RbAgFeF6 (space group Pnma) by r²SCAN+U → B0 61 GPa
TiBe3O (space group P3) by r2SCAN meta-GGA → B0 144 GPa